With DFT-LDA, we obtain for antimony at the germanium position (site 1 of 3) in trigonal SnSi<sub>2</sub>Ge<sub>3</sub> (P3m1) (1 of 12 replaced) a density of states within about 0.4 eV of the Fermi level of 0.165 states/eV per atom. With DFT (PBE), we obtain for hexagonal WTiSi<sub>2</sub> (P-6m2) a density of states within about 0.4 eV of the Fermi level of 0.515 states/eV per atom.